Computed values

compound  space group  system  theory  remark  formation energy [eV]
HfWN2  P-6m2  neutral C interstitial, 36-atom cell, from the pure elements  BLYP  doubtful: it includes the strain energy of another functional's geometry  4.49
LiCa4GaAs4  #8  neutral calcium vacancy (6-fold site), 30-atom cell, chemical potentials of the pure elements  PET-OMat-S (machine-learned potential)  -  4.17